First-principles data

Compound & System & Functional & Remark & Result \\
\hline
Hf$_{0.25}$Zr$_{0.75}$O$_{2}$:Y (Pca2₁, 12.5% cation-site substitution, 3.12% of O sites vacant for charge balance) & zero stress, single Zr$_{21}$Hf$_{7}$Y$_{4}$O$_{62}$ SQS, lowest-energy unconstrained switching path found, 32 f.u. reversed & HSE06 on r2SCAN+rVV10 geometries & a more distorted form of the stress-free polar phase is lower & calculated E$_{g}$ (at the transition state) 5.4 eV \\
rs-AlN with 12.5 cation% Sr and 12.5 cation% Hf & zero stress, one Al$_{36}$Sr$_{6}$Hf$_{6}$N$_{48}$ special quasirandom structure (SQS) & HSE06 on r2SCAN+rVV10 geometries & this method missed its lab check & calculated E$_{g}$ (counting any defect levels) 3.3 eV \\